1. Ru2Al3 (space group #139), arsenic incorporated on the aluminum sublattice (next to 6 Al and 8 Ru), 6.67% As-doped: HISS electronic density of states near the Fermi level (within about 0.4 eV) 0.157 states/eV per atom
2. Ag2NiGaF8 (space group Cmmm), Cd substituting for Ag, 1 in 4: DFT (r2SCAN) electronic density of states near the Fermi level (within about 0.4 eV) 0.340 states/eV per atom, spin polarisation of the electronic states near the Fermi level 27.74 %, net μ_spin per cell 3 μ_B, largest local spin magnetic moment μ_spin 1.731 μ_B
3. fcc Co, substitutional calcium dopant, 1 out of 27: DFT (r2SCAN) (remark: doubtful) net μ_spin per cell 46.77 μ_B
4. SnPt3Se8 (space group #164), neutral platinum-on-selenium antisite defect (site 1 of 4), 36-atom supercell, referenced to the pure elements: r2SCAN+D3(BJ) E_form 1.11 eV
5. (0001) Cu2HfP2 surface (space group #164), d_slab = 12.1 Å: DFT (PBEsol) electronic density of states near the Fermi level (within about 0.2 eV) 0.172 states/eV per atom
6. (100) HfNiGe surface (space group #62), d_slab = 9.7 Å: DFT (r2SCAN) workfunction 4.62 eV
7. MoVS4, chlorine incorporated on the sulfur sublattice (next to 2 Mo and 1 V) in a sheet, 1 out of 24: DFT (PBEsol) electronic density of states near the Fermi level (within about 0.4 eV) 0.485 states/eV per atom
8. Hf2ZrSnO8 (space group #111): DFT (PBEsol) (remark: doubtful) directionally averaged hole effective mass (harmonic mean) 1.680 m0
9. HfVSe3Te (space group #6): mTASK electronic density of states near the Fermi level (within about 0.4 eV) 0.344 states/eV per atom, spin polarisation of the electronic states near the Fermi level 54.75 %, largest local spin magnetic moment μ_spin 1.998 μ_B
10. La2Au4Al3Si (space group #115), neutral silicon-on-gold antisite defect (site 1 of 3), 30-atom supercell, referenced to the pure elements: r2SCAN+rVV10+SOC (remark: doubtful: it includes the strain energy of another functional's geometry) E_form 0.58 eV
11. Co3Pt4Cu (space group #123): optB88-vdW magnetic moment per atom 0.86 μB per atom
12. rutile GeO2 (space group #136), tellurium incorporated on the germanium sublattice, 1 out of 8: hybrid DFT (HSE06) computed max. energy gap near EF 1.711 eV, computed HOMO-LUMO energy gap ΔEHL 1.711 eV [lab value: undoped GeO2 (rutile, P42/mnm): band gap = 4.68 eV]